DFT results

When Pa₃CaBa₄O₁₂ [Im-3m, cubic] is calculated with r²SCAN, the computed band gap is 0.00 eV.
We ran HSE06 on CrO₂ [C2/m, monoclinic] and found that its computed band gap is 0.29 eV.